First-principles data

Compound & Symmetry & Case & Method & Result \\
\hline
MgPd5 & R32 & Au on the Pd site (AuPd) (next to 2 Mg and 10 Pd), 1 in 20 & DFT-PBEsol & density of states N(E) averaged over approximately EF ± 0.4 eV 1.203 states/eV per atom \\
In2Ga3P5 & C2 & Cd on the Ga site (CdGa) (site 2 of 2), 16.7% Cd & DFT-r2SCAN & unit-cell edge length a 12.73 Å; cell length b 5.670 Å; lattice parameter c 8.969 Å; mean dopant-site bond length (CN = 4) 2.529 Å; atomic volume change ΔΩ/Ω0 2.111 % \\